{"formula": "zinc-blende beryllium polonide", "case": "(110)-oriented surface, 12.3 Å film", "xc": "HISS+SOC", "conduction band minimum below the vacuum level [eV]": 3.11}
{"formula": "CdAg2P2S6", "case": "neutral P-on-S antisite (P_S) in a sheet, 33-atom cell", "xc": "vdW-DF2", "remark": "doubtful", "conduction band minimum below the vacuum level [eV]": 5.76}
{"formula": "Al2Ga3NP4", "case": "(010) slab, about 8 Å thick (on the ordered crystal's own axes), with Sb for the outermost P", "xc": "DFT (LDA)", "conduction band minimum below the vacuum level [eV]": 3.99}
{"formula": "tetragonal LuLiS2", "sg": "I4_1/amd", "case": "(001)-oriented surface, 8.1 Å film", "xc": "WC", "conduction band minimum below the vacuum level [eV]": 3.32}
{"formula": "monoclinic WCa2O5", "sg": "C2", "case": "(001)-oriented surface, 16.1 Å film", "xc": "BLYP", "conduction band minimum below the vacuum level [eV]": 1.37}
{"formula": "orthorhombic Au2RbCs", "sg": "Amm2", "case": "(110)-oriented surface, 12.1 Å film", "xc": "DFT-PBEsol", "conduction band minimum below the vacuum level [eV]": 2.41}
{"formula": "α-cristobalite silica", "case": "(001)-oriented surface, 8.8 Å film", "xc": "DFT (LDA)", "conduction band minimum below the vacuum level [eV]": 4.66, "experimental value": "SiO2 (amorphous): electron affinity 0.9 eV (298 K)"}
{"formula": "Tl2BeSiTe4", "case": "(100) slab, about 8 Å thick (on the ordered crystal's own axes), with Se for the outermost Te", "xc": "DFT-PBEsol", "conduction band minimum below the vacuum level [eV]": 5.02}
{"formula": "tetragonal Ba2GeO4 (barium orthogermanate)", "sg": "I4/mmm", "case": "(001)-oriented surface, 19.4 Å film", "xc": "DFT-PBEsol", "conduction band minimum below the vacuum level [eV]": 0.91}
{"formula": "monoclinic Al2GaP2Sb", "sg": "Cm", "case": "(010)-oriented surface, 6.0 Å film", "xc": "optB86b-vdW", "conduction band minimum below the vacuum level [eV]": 5.07}
{"formula": "monoclinic GaIn2ScN4", "sg": "Cm", "case": "(010)-oriented surface, 8.0 Å film", "xc": "hybrid DFT (HSE06)", "remark": "doubtful: the k-mesh, or the interpolation on it, may be too coarse", "conduction band minimum below the vacuum level [eV]": 4.36}
{"formula": "tetragonal Pb2SSe", "sg": "P4/nmm", "case": "(110)-oriented surface, 12.3 Å film", "xc": "DFT (r2SCAN)", "conduction band minimum below the vacuum level [eV]": 2.98}